Simulation summary

formula	space group	case	functional	remark	result
zinc-blende AlAs	F-43m	Ga migration by the interstitial mechanism, path: the lowest for long-range travel, charge +1	r2SCAN	not checked against measurements	migration barrier at a hydrostatic volumetric strain of -1.5% 1.424 eV; migration barrier at a hydrostatic volumetric strain of +1.5% 1.304 eV; diffusion barrier with -2% equibiaxial strain applied in the (001) plane (most favourable orientation) 1.399 eV; diffusion barrier for the most favourable orientation under uniaxial [110] loading, strain -1% 1.319 eV; diffusion barrier for the most favourable orientation under uniaxial [110] loading, strain +1% 1.268 eV
zinc blende AsB	-	diffusion of interstitial Pd, path: the lowest for long-range travel, charge 0	r2SCAN	not checked against measurements	migration barrier at a hydrostatic volumetric strain of -1.5% 1.045 eV; migration barrier at a hydrostatic volumetric strain of +1.5% 1.072 eV; diffusion barrier with -2% equibiaxial strain applied in the (001) plane (most favourable orientation) 1.004 eV; diffusion barrier with +2% equibiaxial strain applied in the (001) plane (most favourable orientation) 1.063 eV; diffusion barrier for the most favourable orientation under uniaxial [110] loading, strain -1% 1.036 eV; diffusion barrier for the most favourable orientation under uniaxial [110] loading, strain +1% 1.045 eV
α-Co	-	Au–vacancy pair moving on the Co sublattice, path: the lowest for long-range travel	RPBE	a rival form or path lies close; this method missed its lab check	migration barrier at a hydrostatic volumetric strain of -1.5% 1.007 eV; migration barrier at a hydrostatic volumetric strain of +1.5% 0.937 eV; migration energy at -2% biaxial strain in the (001) plane 1.009 eV; migration energy at +2% biaxial strain in the (001) plane 0.913 eV; diffusion barrier for the most favourable orientation under uniaxial [100] loading, strain -1% 0.931 eV; diffusion barrier for the most favourable orientation under uniaxial [100] loading, strain +1% 0.932 eV
α-quartz GeO₂	-	diffusion of interstitial Sn, path: the lowest for long-range travel along one line, charge +2	r2SCAN	not checked against measurements	migration barrier at a hydrostatic volumetric strain of -1.5% 0.188 eV; migration barrier at a hydrostatic volumetric strain of +1.5% 0.195 eV; migration energy at -2% biaxial strain in the (001) plane 0.187 eV; migration energy at +2% biaxial strain in the (001) plane 0.196 eV; diffusion barrier for the most favourable orientation under uniaxial [100] loading, strain -1% 0.227 eV; diffusion barrier for the most favourable orientation under uniaxial [100] loading, strain +1% 0.161 eV
cubic O₃Y₂	-	diffusion of interstitial Sb, path: the lowest for long-range travel, charge -1	r2SCAN	a rival form or path lies close; not checked against measurements	migration barrier at a hydrostatic volumetric strain of -1.5% 1.588 eV; migration barrier at a hydrostatic volumetric strain of +1.5% 1.646 eV; diffusion barrier with -2% equibiaxial strain applied in the (001) plane (most favourable orientation) 1.412 eV; diffusion barrier for the most favourable orientation under uniaxial [110] loading, strain -1% 1.574 eV; diffusion barrier for the most favourable orientation under uniaxial [110] loading, strain +1% 1.574 eV
orthorhombic N₂OSi₂	Cmc2₁	diffusion of interstitial Zr, path: the lowest for long-range travel along one line, charge +2	r2SCAN	the supercell may bias an open shell's anisotropy; not checked against measurements	migration barrier at a hydrostatic volumetric strain of -1.5% 1.271 eV; migration barrier at a hydrostatic volumetric strain of +1.5% 1.183 eV; migration energy at -2% biaxial strain in the (001) plane 1.379 eV; migration energy at +2% biaxial strain in the (001) plane 1.062 eV; migration energy at -1% strain under uniaxial stress along [100] 1.242 eV; migration energy at +1% strain under uniaxial stress along [100] 1.215 eV
hexagonal La₂O₃	-	diffusion of interstitial Au, path: the lowest for long-range travel within one plane, charge +1	r2SCAN	a rival form or path lies close; not checked against measurements	migration barrier at a hydrostatic volumetric strain of -1.5% 0.361 eV; migration barrier at a hydrostatic volumetric strain of +1.5% 0.486 eV; migration energy at -2% biaxial strain in the (001) plane 0.394 eV; migration energy at +2% biaxial strain in the (001) plane 0.466 eV; diffusion barrier for the most favourable orientation under uniaxial [100] loading, strain -1% 0.510 eV; diffusion barrier for the most favourable orientation under uniaxial [100] loading, strain +1% 0.473 eV
rock salt CTa	-	Cu–vacancy pair moving on the Ta sublattice, path: the lowest for long-range travel	PBEsol	a rival form or path lies close; not checked against measurements	migration barrier at a hydrostatic volumetric strain of -1.5% 4.449 eV; migration barrier at a hydrostatic volumetric strain of +1.5% 4.000 eV; diffusion barrier with -2% equibiaxial strain applied in the (001) plane (most favourable orientation) 4.639 eV; diffusion barrier for the most favourable orientation under uniaxial [100] loading, strain -1% 4.330 eV; diffusion barrier for the most favourable orientation under uniaxial [100] loading, strain +1% 4.130 eV